monolayer MoSSe (S side down)/Pb(111) was studied in r2SCAN+rVV10, where its Wad (unrelaxed) equals 0.460 J m⁻², its interlayer spacing at the contact equals 3.20 Å, its contact work function equals 3.88 eV and its shift of the vacuum level caused by the 2D overlayer equals 0.0778 eV. Ge₁₋ₓSnₓ (x = 0.125)/Si₁₋ₓGeₓ (x = 0.375), coherently strained to (001)-oriented Ge was studied in HSE06 + spin-orbit coupling, where its CBO (second layer relative to the first layer) equals -0.379 eV, its VBO (first layer relative to the second layer) equals 0.598 eV and its calculated Eg(second layer) equals 0.602 eV. Within r2SCAN+rVV10, Fm-3m Cu(111) on R-3 NiTiO3(0001) is found to have a shortest film–substrate distance of 2.25 Å and an interfacial dipole energy of 1.26 eV. Within r2SCAN+rVV10 with HSE06 band edges, monolayer MoSSe (Se side down)/Mo(110) (remark: this method failed a lab check: a barrier's change between two contacts, against spectra) is found to have an n-type Schottky barrier height of 0.867 eV and a p-type Schottky barrier height of 1.08 eV. monolayer HfSe₂ stacked on monolayer MoSeS was studied in r2SCAN+rVV10 with HSE06 band edges (remark: this method failed a lab check: barrier for holes), where its VBO (bottom layer relative to the top layer) equals -0.417 eV. CuSe₂(010) [Pnnm]/ScAl₃(111) [Pm3̄m] was studied in r2SCAN+rVV10, where its work of separation equals 1.86 J m⁻², its shortest film–substrate distance equals 2.37 Å and its ΔΦ (film relative to the substrate) equals 0.808 eV. Within r2SCAN+rVV10, Cmcm FeAl6(111) on P-62m TaN(10-11) is found to have a work of separation of 2.48 J m⁻², a shortest film–substrate distance of 1.83 Å and a ΔΦ (film relative to the substrate) of 0.254 eV. the W–InGaAs₂(001) interface was studied in r2SCAN with HSE06 band edges (remark: this method failed a lab check: a barrier's change between two contacts on one III–V crystal; this method failed a lab check: a barrier's change between two nitrides or other such compounds on Si or Ge), where its n-type Schottky barrier height equals -0.0969 eV and its p-type Schottky barrier height equals 0.616 eV.